PdAu7Ag4 (P-1), neutral Pd_Ag (next to 3 Ag, 8 Au and 1 Pd), 24-atom cell, μi = μi(pure element) / DFT-PBEsol / energy of formation -0.1 eV
SnSTe (Imma), (110)-oriented surface, 11.1-Å-thick slab / DFT-HSE06 (remark: doubtful: it includes the strain energy of another functional's geometry) / E_surf 0.1 J/m²
Hf2Zr2Ta3NbSn4 (C2) / r2SCAN+D3(BJ)-ATM / volume per atom 21 Å^3/atom
Ca4PdO6 (R-3c), Mg substituting for Ca (6-fold site), 1 in 16 / DFT-HSE06 / computed largest spacing between adjacent energy levels near the Fermi level 3.667 eV / computed HOMO-LUMO gap 3.667 eV
La2Pt2Au (P4/mbm), neutral Au-on-La antisite, 30-atom cell, from the pure elements / DFT-HSE06 (remark: doubtful: it includes the strain energy of another functional's geometry) / energy of formation 2.6 eV
BaHfAs2 (P63/mmc), (11-20) surface, 10.0 Å film / rMS-RPBEl / electronic DOS in a window of about ±0.2 eV centered on the Fermi energy 0.205 states/eV per atom
Fe4NiAl5 (P4/mmm) / MACE-MPA-0 (machine-learned potential) / C44 138.0 GPa / ν_VRH 0.246 / longitudinal sound speed in the polycrystalline material 6.856 km/s / transverse acoustic velocity vT in polycrystalline form 3.978 km/s / Debye temperature from elastic constants 578.7 K
La4HfAs5 (I4), (100)-oriented surface, 4.7-Å-thick slab / optB88-vdW / computed band-gap energy 0.0 eV
Nb3WS8 (Cm), vanadium atom occupying a Nb lattice site (site 2 of 3), substituted fraction x = 1/9 / DFT-HSE06 (remark: doubtful) / total spin magnetic moment of the cell 8.542 Bohr magnetons
Sb4Se3 (R-3m) / HSE06+D3(BJ) (remark: doubtful: it includes the strain energy of another functional's geometry) / E_form -0.2 eV atom⁻¹
Tl3AgAl2F10 (Pmm2) / vdW-DF3-opt1 / E_form -2.6 eV atom⁻¹
AuSn4Sb (C2/c), (001) surface, 8.8 Å film / DFT-HSE06 / computed band-gap energy 0.0 eV
Sc2As (P4/nmm), (100)-oriented surface, 11.8-Å-thick slab / r2SCAN+SOC (remark: doubtful: it includes the strain energy of another functional's geometry) / E_surf 1.3 J/m²
SnBiSe3 (P21/m) / r2SCAN+SOC / electronic DOS in a window of about ±0.2 eV centered on the Fermi energy 0.371 states/eV per atom
CsZnInCl6 (P312) / DFT-PBEsol / C33 21.98 GPa / C44 6.46 GPa / ν_VRH 0.325 / longitudinal sound speed in the polycrystalline material 3.014 km/s / transverse acoustic velocity vT in polycrystalline form 1.534 km/s / Debye temperature from elastic constants 162.8 K
ZrTa2MoS8 (Pmm2), neutral Va_S (next to 1 Ta and 2 Zr), 24 atoms/cell / r2SCAN+rVV10 (remark: doubtful) / total spin magnetic moment of the cell 0.035 Bohr magnetons
LaAuGaAl2 (Imm2), (100)-oriented surface, 4.3-Å-thick slab / SCAN+rVV10 / vacuum work function 4.2 eV
Hf3NbN4 (R-3m) / PET-OMat-S (machine-learned potential) / E_form -1.6 eV atom⁻¹
NbWS3Te (Pm), neutral Te_W, 36-atom cell, μi = μi(pure element) / r2SCAN-L (remark: doubtful: it includes the strain energy of another functional's geometry) / energy of formation 4.0 eV
CdAlSbSe (R3m), Sn_Sb, substituted fraction x = 1/16 / DFT-PBEsol / energy of substitution 1.3 eV
La2Pt2NiPd7 (C2/m) / MACE-MPA-0 (machine-learned potential) / volume per atom 19 Å^3/atom
MgLaRhSi2 (F222) / MACE-MPA-0 (machine-learned potential) / arithmetic mean of the Voigt and Reuss shear moduli 55.05 GPa / polycrystalline Young's modulus (Hill) 140.5 GPa / C11 149.4 GPa / C12 72.99 GPa / C13 81.11 GPa / C33 179.2 GPa
RbLiCd3O4 (Cm), neutral Li_Cd (site 3 of 3), 27 atoms/cell / DFT-PBEsol (remark: doubtful: the moment doesn't fit the electron count, so bands are partly filled on this k-mesh) / total spin magnetic moment of the cell 0.843 Bohr magnetons / largest single-site spin moment (m_max) 0.110 Bohr magnetons
HfGe3Si2N8 (C2/m), P_N (next to 1 Ge, 1 Hf and 2 Si), substituted fraction x = 1/16 / DFT-PBEsol (remark: doubtful: this method may have relaxed the cell to another structure than the given one) / computed largest spacing between adjacent energy levels near the Fermi level 0.642 eV / computed HOMO-LUMO gap 0.642 eV